DFT results

With r²SCAN+SOC, we obtain for a neutral V_Ta center (site 3 of 5) in trigonal Nb3Ta5C2N2 [No. 156] (48-atom supercell, elemental reference states) a defect formation enthalpy ΔH_f of 2.8 eV.
Calculations on tetragonal GaBa5(110) [No. 123] (t_film = 11.7 Å) with rVV10 yield an electronic DOS in a window of about ±0.2 eV centered on the Fermi energy of 1.662 states/eV per atom.
Calculations on a Cr_W center in monoclinic V2WTaC4 [No. 10] (1 of 4 replaced) with DFT-r2SCAN (remark: doubtful) yield a lattice constant a of 5.241 Å, a b of 3.038 Å, a c-axis lattice parameter of 5.251 Å, an average distance from the dopant site to its 6 nearest neighbors of 2.137 Å and a ΔV_atom/V_atom of -0.362 %.
Calculations on a neutral Ne_i center in monoclinic BiLa4As2 [No. 11] (28-atom simulation cell) with DFT-r2SCAN yield a largest atomic shift in the host crystal of 0.246 Å.